r2SCAN+rVV10 run on α-cristobalite SiO₂(101) with a single-silanol density of 4.9 nm⁻², band of the O-H stretch of weakly hydrogen-bonded OH bonded to Si (the higher in wavenumber of 2 such; 2 modes per cell) at the reacting site before the step O-H* + HfCp2Me2 → O-Hf(C5H5)2Me* + CH4, 1.6 nm² cell finished: mean length of the stretching bonds = 0.964 Å, Cartesian force constant between the bond's two atoms (along the bond) = 48.9 eV/Å², hydrogen-bond length from H to O = 2.55 Å